Calculated properties

* monoclinic Ba2Hf3O8 (C2/m, #12): PBE0 computed energy band gap 6.44 eV
* monoclinic Mg3SeS2 (C2/c, #15): HSE06 computed energy band gap 3.34 eV